We ran RPBE on r²SCAN geometries on vacancy-mediated Si diffusion in HfN (Fm-3m) (Hf sublattice, paired with V_Hf, rich limits at the elemental references or the onset of spontaneous vacancy formation, other compounds not considered) (remark: the same calculation in r2SCAN missed its lab check; diffusion in real samples may be far faster) and found that its diffusion activation energy at the equilibrium vacancy concentration under Hf-rich conditions is 4.27 eV and its diffusion activation energy at the equilibrium vacancy concentration under N-rich conditions is 3.51 eV.
When Pca21-phase Hf0.5Zr0.5O2 with magnesium on 3.12% of its cation sites, 1.56% of its O sites vacant to compensate and a further 3.12% vacant without compensation (mechanically free, single Zr16Hf15MgO61 SQS, monodomain, long axis as 1, polarization as 3, sign of P taken from the fluorite reference) is calculated with r2SCAN (remark: not checked against measurements), the elastic constant C11 is 333 GPa, the elastic constant C22 is 380 GPa, the elastic constant C33 is 376 GPa, the elastic constant C23 is 124 GPa, the elastic constant C13 is 101 GPa and the elastic constant C12 is 128 GPa.
When Ba2NiSi3 (P-62m) (geometry optimized at the r²SCAN level) is calculated with LAK, the Fermi velocity averaged over the Fermi surface is 4.46 ×10⁵ m/s.
When the gas-phase ion-pair formation e⁻ + MoCp(allyl)(CO) → MoCp(CO)⁺ + allyl⁻ + e⁻ is calculated with PBE0-D3(BJ)//ωB97X-D3(BJ) (remark: not checked against measurements; a ground state's spin is unsure), the thermochemical reaction threshold ΔE(0 K) is 9.32 eV.